Calculated properties

compound, symmetry, system, theory, remark, result
GaAlAsSb, P3m1, "(11-20)-oriented surface, 6.3 Å thick layer", HSE06, -, theoretical electronic band gap 1.18 eV
Li4Cd2SnGeS8, Pm, -, PET-OMAD-S (machine-learned potential), -, Hill shear modulus 15.71 GPa; Young's modulus E in the Hill approximation 41.60 GPa; maximum phonon frequency at Γ (simulation cell) 403.7 1/cm; Poisson's ratio (Voigt–Reuss–Hill average) 0.324; aggregate compressional wave velocity V_P 4.238 km/s; S-wave velocity of the polycrystalline material 2.161 km/s
BiSbSeTe2, -, "neutral tellurium vacancy defect (Vac_Te) (site 4 of 4) in a sheet, 20-atom supercell", PBEsol+D3(BJ), doubtful, VBM depth below vacuum 4.81 eV
FeNi6, C2/m, "(100)-oriented surface, 8.2 Å thick layer", PBE, -, magnetization M 0.97 μ_B/atom